First-principles data

| formula | symmetry | system | functional | remark | highest Γ-point phonon frequency [1/cm] |
|---|---|---|---|---|---|
| PtRuO4 | Cmmm, No. 65 | -2.4% biaxial strain parallel to (001) | PBEsol | without LO-TO splitting | 784 |